Computed values

CZr [Fm-3m, no. 225], vacancy-mediated migration of Au, on C's site, paired with a vacancy of C, rich limits set by the pure elements or spontaneous vacancies, ignoring other compounds | RPBE on r²SCAN geometries (remark: the same calculation in r2SCAN missed its lab check; diffusion in real samples may be far faster) | activation energy for diffusion including vacancy formation in the zirconium-rich limit 3.11 eV | activation energy for diffusion including vacancy formation in the carbon-rich limit 3.99 eV
Au [Fm-3m], Na migration by the vacancy mechanism, on Au's site, paired with a vacancy of Au | RPBE on r²SCAN geometries (remark: the same calculation in r2SCAN missed its lab check on differences between solutes) | diffusion activation energy at the equilibrium vacancy concentration 0.70 eV | Q at fixed vacancy concentration 0.42 eV
AlSc [Pm-3m, no. 221], vacancy-mediated migration of Pd, on Al's site, paired with a vacancy of Al, rich limits set by the pure elements or spontaneous vacancies, ignoring other compounds | PBEsol on r²SCAN geometries (remark: the same calculation in r2SCAN missed its lab check; the whole cell distorts, so it may depend on the cell's size; an upper bound; diffusion in real samples may be far faster) | activation energy for diffusion including vacancy formation in the scandium-rich limit 3.01 eV | activation energy for diffusion including vacancy formation in the aluminum-rich limit 3.94 eV
AlRu [Pm-3m, no. 221], vacancy-mediated migration of Hf, starting from Hf on Ru's site and a vacancy of Ru, whose lowest pair has Hf moved to Al's site, rich limits set by the pure elements or spontaneous vacancies, ignoring other compounds | PBEsol on r²SCAN geometries (remark: the same calculation in r2SCAN missed its lab check; an upper bound; diffusion in real samples may be far faster) | activation energy for diffusion including vacancy formation in the ruthenium-rich limit 4.00 eV | activation energy for diffusion including vacancy formation in the aluminum-rich limit 2.75 eV